Calculated properties

Within r²SCAN+rVV10, the etch step *RuO3 + *Cl → RuO3Cl(g) (the Ru is an adatom, and takes Cl from the terrace) on Ru(10-10) with 6.5 Cl per nm² on its terrace (0.92 nm² cell) (remark: not checked against measurements; a higher saddle may lie on the way; r2SCAN+rVV10's magnetism here may be an artefact; the open-shell product is less sure) is found to have a largest cumulative energy rise from any state to a later one on the reaction and desorption pathway of 6.32 eV.
Within BEEF-vdW on rescaled rev-vdW-DF2 geometries, penetration of atomic fluorine into the silicon-terminated (011) surface of IrSi (axis convention b < a < c, the least-bound F of an adlayer with θ(F) = 5.1 nm⁻² (4 per cell), other F atoms remaining on the surface, hop from the preferred site 0–2.15 Å deep to the preferred site 2.15–4.3 Å deep) (remark: not checked against measurements; a host atom moved far off its site; a whole plane shifted sideways, so it may depend on the slab's size) is found to have an Ea (overall, without ZPE) of 1.60 eV.
Within r²SCAN+rVV10, the etch step *NH2 + *NH → *N + NH3(g) (NH3 forming from NH2 and a neighbouring NH; once the site has reacted with 3 HBr) on bare TiN(100) (1.16 nm² cell) (remark: not checked against measurements; a higher saddle may lie on the way; its electronic state is in doubt; the initial surface may have a lower form; the reference surface relaxed to a lower form; the saddle covers only a later part of the step) is found to have a largest cumulative energy rise from any state to a later one on the reaction and desorption pathway of 1.23 eV.
Within ωB97M-V//r²SCAN+rVV10, the reaction O-Sb(NMe2)2* + H2O → O-Sb(NMe2)(OH)* + HNMe2 (co-reactant's ligand exchange; following O-H* + Sb(NMe2)3 → O-Sb(NMe2)2* + HNMe2; the grafted Sb is bonded to one O of the surface) on α-cristobalite SiO2(101) surface with a single-silanol density of 4.9 nm⁻² (lateral cell area of 1.63 nm²) (remark: r2SCAN+rVV10 missed its lab check on barriers; a higher saddle may lie on the way; other bonds change too; the saddle covers only a later part of the step) is found to have a max(Ej − Ei) over all states i and later states j of the reaction path, including the desorbed state of 0.52 eV.
The reaction O-H* + Hf(NMe2)4 → O-Hf(NMe2)3* + HNMe2 (first ligand exchange) on hydroxylated hexagonal La2O3(0001) with a surface OH concentration of 10.0 × 10¹⁴ cm⁻² (lateral cell area of 1.20 nm²) was studied in ωB97M-V//r²SCAN+rVV10 (remark: r2SCAN+rVV10 missed its lab check on barriers; the path ends above the lowest product, and the step's own rise may be far lower), where its max(Ej − Ei) over all states i and later states j of the reaction path, including the desorbed state equals 0.74 eV.
Within rev-vdW-DF2, boron outdiffusion at the molybdenum (111) surface (1.9 B nm⁻², initial state: lowest-energy site 2.15–4.3 Å deep, final state: lowest-energy site ≤ 2.15 Å deep) (remark: not checked against measurements) is found to have an Ea (overall, without ZPE) of 1.50 eV, a zero-point vibrational energy (ZPVE) correction to the barrier height of -0.04 eV and a ν0(300 °C) of 8.9e+12 s⁻¹.
Within RPBE//r²SCAN+rVV10, the reaction N-SiHCl2* + H → N-SiCl2* + H2 (hydrogen abstraction by a radical; following N-H* + SiHCl3 → N-SiHCl2* + HCl; the grafted Si is bonded to one NH of the surface) on β-Si3N4(0001) (NH2: 6.0/nm², NH: 6.0/nm²) (lateral cell size 1.50 nm²) (remark: not checked against measurements; no saddle was found) is found to have an overall barrier Eb (biggest climb from any state to a downstream state, up to and including desorption) of 0.11 eV.
Within rev-vdW-DF2, P out-diffusion at the Si/Ti-terminated Ti5Si3(0001) surface (2.1 P nm⁻², initial state: lowest-energy site 2.15–4.3 Å deep, final state: lowest-energy site ≤ 2.15 Å deep) (remark: not checked against measurements) is found to have an Ea (overall, without ZPE) of 3.45 eV, a zero-point vibrational energy (ZPVE) correction to the barrier height of -0.03 eV and a ν0(300 °C) of 8.1e+12 s⁻¹.
The etch step (*Si)2(*SiH)Si• + CCl4(g) → (*Si)2(*SiH)SiCl + CCl3(g) (the dangling bond taking Cl from CCl4) on hydrogen-passivated Si(100)-2×1 surface with one hydrogen atom on each dimer atom (1.18 nm² slab model) was studied in HSE06-D3(BJ)//r²SCAN+rVV10 with a ωB97M-V cluster correction (remark: r2SCAN+rVV10 missed its lab check on barriers; no saddle was found; semilocal DFT tends to lower or remove radicals' barriers; the barrier from the intact adsorbed state is unknown), where its max(E_later − E_earlier) over all pairs of states on the reaction pathway, desorption included equals 0.26 eV.
inward diffusion of Cl at the Si/Ti-terminated C54-TiSi2(131) surface (axes a < b < c, 1.4 Cl atoms/nm², from its most stable site on the surface to that 2.15 to 4.3 Å deep) was studied in rev-vdW-DF2 (remark: not checked against measurements; the saddle leads to a state with a displaced host atom), where its Ea (overall, without ZPE) equals 6.42 eV.
Within rev-vdW-DF2//r²SCAN+rVV10, the ligand transfer F* + SiHCl(CH3)2 → Cl* + SiHF(CH3)2, which hands Cl to a top Al atom (originally bonded to 6 F) on α-AlF3(01-12), six-coordinated site (A = 1.92 nm² per surface cell) (remark: r2SCAN+rVV10 missed its lab check on barriers; a lower path may exist; a more strongly bound state lies off this path; the barrier may be largely the molecule's release from another site; the saddle may be that of another motion) is found to have a largest cumulative energy rise from any state to a later one on the reaction and desorption pathway of 1.34 eV.
The ligand transfer Cl* + HCOOH → HCOO* + HCl, which hands HCOO to a top Ga atom (originally bonded to 3 N and 2 Cl) on Cl-covered GaN(0001) having three Cl atoms for each four uppermost Ga (A = 1.05 nm² per surface cell) was studied in HSE06-D3(BJ)//r²SCAN+rVV10 (remark: r2SCAN+rVV10 missed its lab check on barriers; a higher saddle may lie on the way; includes a rearrangement after desorption; the polar slab has an unscreened field), where its largest cumulative energy rise from any state to a later one on the reaction and desorption pathway equals 1.34 eV.
Within r²SCAN+rVV10 on rescaled rev-vdW-DF2 geometries, inward diffusion of B at the Nb(110) surface (1.6 B atoms/nm², from its most stable site up to 2.15 Å deep to that 2.15 to 4.3 Å deep) (remark: not checked against measurements) is found to have an Ea (overall, without ZPE) of 1.43 eV.
N out-diffusion at the Si-terminated tetragonal WSi2(112) surface (N_sub → N_ads between lowest-energy sites, starting depth ≤ 2.15 Å, weakest-bound of 4 adatoms per cell (4.8 nm⁻²), the rest coadsorbed) was studied in r²SCAN+rVV10 on rescaled rev-vdW-DF2 geometries (remark: not checked against measurements; the saddle leads to a state with a displaced host atom), where its Ea (overall, without ZPE) equals 0.26 eV.
The ligand transfer F* + AlCl3 → Cl* + AlFCl2, which hands Cl to a top In atom (originally bonded to 6 F) on (01-12)-oriented InF3 surface (A = 1.17 nm² per surface cell) was studied in RPBE//r²SCAN+rVV10 (remark: r2SCAN+rVV10 missed its lab check on barriers; a higher saddle may lie on the way; a lower path may exist; a more strongly bound state lies off this path), where its largest cumulative energy rise from any state to a later one on the reaction and desorption pathway equals 0.68 eV.
Within HSE06-D3(BJ)//r²SCAN+rVV10, the reaction O-H* + (O)2Zr(C5H5)(NMe2)* → (O)3Zr(C5H5)* + HNMe2 (later ligand exchange; following O-H* + ZrCp(NMe2)3 → O-Zr(C5H5)(NMe2)2* + HNMe2 and then O-H* + O-Zr(C5H5)(NMe2)2* → (O)2Zr(C5H5)(NMe2)* + HNMe2; the grafted Zr is bonded to three O of the surface) on (001) surface of monoclinic HfO2, hydroxylated with 7.6 bridging OH per nm² (lateral cell size 1.06 nm²) (remark: r2SCAN+rVV10 missed its lab check on barriers; a higher saddle may lie on the way; the path ends above the lowest product, and the step's own rise may be far lower) is found to have an overall barrier Eb (biggest climb from any state to a downstream state, up to and including desorption) of 1.85 eV.